Computed values

r2SCAN+rVV10 predicts that the band of the antisymmetric C-H stretch of CH3 bonded to N (the higher in wavenumber of 2 such; one mode per cell) at the reacting site after the step SiMe3(NMe2) → SiMe3* + NMe2* on HfO2(-111) (monoclinic, clean surface) (cell area 1.3 nm²) (remark: the product may have lower forms) has an avg. bond length (stretching bonds) of 1.094 Å and a longitudinal interatomic force constant (Cartesian IFC) of the bond of 29.3 eV/Å².

r2SCAN+rVV10 gives the band of the Ge-O stretch of OH bonded to Ge and Hf (one mode per cell) at the reacting site after the step O-H* + HfCl4 → O-HfCl3* + HCl on Ge(100)-2×1 saturated with one OH and one H per dimer (OH groups aligned on one side of the row) (cell area 1.3 nm²) (remark: the product may have lower forms) an avg. bond length (stretching bonds) of 1.915 Å, a longitudinal interatomic force constant (Cartesian IFC) of the bond of 9.1 eV/Å² and a contribution of the assigned motion to the band of 62 %.

rev-vdW-DF2 predicts that the band of the antisymmetric Si-H stretch of SiH2 bonded to two Si (one mode per cell) at the reacting site after the step Si2H6(g) → Si2H5* + H* (at an adatom and the nearest rest atom (bare Si and bare Si)) on clean Si(111)-2×2 with adatoms (1.5 nm² cell) (remark: the product may have lower forms) has an avg. bond length (stretching bonds) of 1.503 Å.

DFT-PBEsol gives the band of the antisymmetric Mo-F stretch of F bonded to Mo and Ru (one mode per cell) at the reacting site after the step MoF6 → MoF5* + F* on bare Ru(0001) (1.0 nm² cell) (remark: the product may have lower forms) an avg. bond length (stretching bonds) of 1.985 Å.

rev-vdW-DF2 gives the band of the Si-O stretch of OH bonded to Si (mixed with the motion of the slab's own bonds; the higher in wavenumber of 2 such; one mode per cell) at the reacting site before the step O-H* + SiMe3Cl → O-SiMe2Cl* + CH4 on a-SiO2 (4.1 OH/nm²) (cell area 1.5 nm²) (remark: one small patch, and a learned potential made the glass) an avg. bond length (stretching bonds) of 1.634 Å.

r2SCAN+rVV10 predicts that the band of the antisymmetric Mo-O stretch of O bonded to Mo (one mode per cell) at the reacting site after the step Si-H* + MoO2Cl2 → Si-MoO2Cl* + HCl on Si0.5Ge0.5(100)-(2×1), with one H on each dimer atom (1.2 nm² cell) (remark: one random arrangement of the alloy; the product may have lower forms) has an avg. bond length (stretching bonds) of 1.690 Å and a longitudinal interatomic force constant (Cartesian IFC) of the bond of 48.1 eV/Å².

DFT-PBEsol predicts that the band of the C-C stretch of CH bonded to two C and Hf (mixed with the bend of CH bonded to two C and Hf; the 2nd highest in wavenumber of 4 such; 2 modes per cell) at the reacting site after the step O-H* + Hf(MeCp)2Me(OMe) → O-Hf(MeCp)2(OMe)* + CH4 on OH-terminated α-Al2O3(0001) with 15.3 bridging OH nm⁻² (cell area 1.4 nm²) (remark: the product may have lower forms) has an avg. bond length (stretching bonds) of 1.417 Å.

rev-vdW-DF2 gives the band of the N-H stretch of weakly hydrogen-bonded NH bonded to two Si (9 modes per cell) on β-Si3N4(0001) with 6.0 NH2/nm² and 6.0 NH/nm² (cell area 1.5 nm²) an avg. bond length (stretching bonds) of 1.032 Å.